Q: What does HSE06 give for orthorhombic Ca4SeS2Te in Pmmm, orthorhombic?
A: The calculated band gap Eg is 2.73 eV.

Q: What does PET-OMAD-S (machine-learned potential) give for rhombohedral dititanium nitride in R-3m, rhombohedral?
A: The lowest optical-branch frequency at the BZ center (negative for an imaginary mode) is 235.7 cm^-1.